r2SCAN+rVV10 predicts that Na3Mg2SbS6 (space group No. 12) has a net spin moment of 0.00 Bohr magnetons per atom.
r²SCAN gives C40 VSi2 (remark: the magnetic order is undecided) a net spin moment of 0.06 Bohr magnetons per atom.